Calculated properties

At the PET-OMAD-S (machine-learned potential) level, LaCuRhGe2 in I-4m2 shows a bulk elastic modulus of 108 GPa.
According to MACE-MPA-0 (machine-learned potential), ordered Zn0.5Cd0.5SnO3 in R32 has a bulk elastic modulus of 159 GPa.
According to DFT-PBEsol, ZrAsS in Immm has a bulk elastic modulus of 111 GPa.
According to MACE-MPA-0 (machine-learned potential), Ta3Nb4CN6 in I4mm has a bulk elastic modulus of 306 GPa.
At the DFT-r2SCAN level, ordered Al0.5In0.25Ga0.25Te0.25Se0.25S0.5 in Pm shows a bulk elastic modulus of 34 GPa.
At the DFT-r2SCAN level, Cu2PtNiAl4 in P4/mmm shows a bulk elastic modulus of 165 GPa.
At the SevenNet-l3i5 (machine-learned potential) level, AlSiO3 in P-31m shows a bulk elastic modulus of 120 GPa.
At the DFT-PBEsol level, SrScAgTe3 in P2_1/m shows a bulk elastic modulus of 40 GPa.
At the MACE-MPA-0 (machine-learned potential) level, Fe2Pd8Al in C2/m shows a bulk elastic modulus of 157 GPa.
According to DFT-PBEsol, ordered AgInTe0.5Se1.5 in C2 has a bulk elastic modulus of 51 GPa.
According to SevenNet-l3i5 (machine-learned potential), CuSn2GaO4 in C2/m has a bulk elastic modulus of 59 GPa.
At the DFT-PBEsol level, Mn3Co3Si2 in R3m shows a bulk elastic modulus of 240 GPa.
According to MACE-MPA-0+D3(BJ) (machine-learned potential), CaBiO3 in R3 has a bulk elastic modulus of 100 GPa.
At the DFT-PBEsol level, YLuAu6 in Pmm2 shows a bulk elastic modulus of 130 GPa.
At the SevenNet-l3i5 (machine-learned potential) level, BaSrBi2NiTe2O12 in R3 shows a bulk elastic modulus of 77 GPa.
According to Stillinger-Weber (force field), Zn3Se2Te in Cc has a bulk elastic modulus of 74 GPa.
According to DFT-PBEsol, Rh3Ni7 in C2/m has a bulk elastic modulus of 233 GPa.
According to DFT-PBEsol, Ti5Nb in Amm2 has a bulk elastic modulus of 123 GPa.
According to DFT-PBEsol, Ca4SnP in P4/mmm has a bulk elastic modulus of 39 GPa.
According to DFT-r2SCAN, Ga3BP4 in Pmm2 has a bulk elastic modulus of 100 GPa.
At the PET-MAD-S 1.6 (machine-learned potential) level, ordered Ba1.5Sr0.5SnTe3 in P1 shows a bulk elastic modulus of 23 GPa.
At the SevenNet-l3i5 (machine-learned potential) level, Cu2ZrF8 in I422 shows a bulk elastic modulus of 42 GPa.
At the DFT-PBEsol level, NiCu2Si in I-4m2 shows a bulk elastic modulus of 194 GPa.
According to DFT-PBEsol, SrReF6 in Fm-3m has a bulk elastic modulus of 53 GPa.